InPd12Y3 (No. 123) was studied in r2SCAN meta-GGA, where its density of states within about 0.4 eV of the Fermi energy equals 0.555 states/eV per atom.
A slab model of the (11-20) surface of PbMg2S3 (~8 Å thick, indexed on the ordered crystal's axes) was studied in HSE03, where its EA equals 3.03 eV.
A neutral Pd_{Rh} center (site 2 of 3) in PdRh5Y6 (No. 65) (36-atom supercell, elemental reference states) was studied in DFT (PBEsol), where its formation energy E_f equals -0.14 eV.
Within PBEsol+DMFT, an Ag_{K} center in FeKO2 (No. 122) (substitution level 1/8) is found to have a largest screened d-shell local moment in the paramagnetic phase of 4.645 μB and a max. instantaneous d moment of 4.678 μB.
A neutral v_{Zn} center (site 1 of 3) in ordered Hg0.4Zn0.6S0.6Se0.4 (No. 160) (40-atom simulation cell) was studied in PBEsol+U, where its theoretical maximum gap around the Fermi energy equals 0.277 eV and its theoretical energy separation between the highest filled and lowest empty states equals 0.000 eV.
Within PBEsol+DMFT, a N_{O} center (site 1 of 3) in Bi2RuCaO8 (No. 10) (substitution level 1/16) is found to have a largest screened d-shell local moment in the paramagnetic phase of 1.899 μB and a max. instantaneous d moment of 2.359 μB.
Within HSE06 hybrid DFT, an I_{S} center in AlPSSe3 (No. 1) (substitution level 1/8) is found to have a theoretical maximum gap around the Fermi energy of 1.077 eV, a theoretical energy separation between the highest filled and lowest empty states of 1.077 eV, a M_tot per cell of 1 μB and a maximum spin magnetic moment on a single atom of 0.251 μB.
MnCaCl6 (No. 5) was studied in r2SCAN+rVV10, where its a equals 6.464 Å, its unit-cell edge length b equals 11.24 Å and its c lattice constant equals 6.066 Å.